First-principles data

Formula	Case	Method	Remark	Result
hydroxylated m-HfO2(001) slab with 7.6 bridge-bonded OH per nm² of surface	C atom (bonded to 3 H and C; 4.4 Å above the adsorbate-free surface's top heavy atom) of intact adsorbed acetylacetone (enol), adsorbate coverage of 0.95 per nm²	PBEsol ΔSCF on r2SCAN+rVV10 geometries	not checked against measurements; at best metastable, as a reacted form is lower	core-level C 1s binding-energy shift (relative to C bonded to 3 H and C in gaseous Hacac, 1.49 Å from its heavy neighbour) -0.34 eV
α-cristobalite SiO2(101) with 4.9 single silanols per nm²	C atom (in C4H11N2Sb; bonded to 3 H and N; C-N 1.47 Å; one of 2 alike) of the adsorbed product of the step O-Sb(NMe2)2* + H → O-Sb(NMe2)(NMeCH2)* + H2 (earlier: Sb(NMe2)3 binds at O-H and loses NMe2 as HNMe2), coverage 0.61 per nm²	HSE06 ΔSCF on r2SCAN+rVV10 geometries	not checked against measurements; the product may have lower forms; less sure, as electrons probably drifted into a level that the hole pulls down	core-level C 1s binding-energy shift (relative to C bonded to 3 H and N in gaseous Sb(NMe2)3) 0.33 eV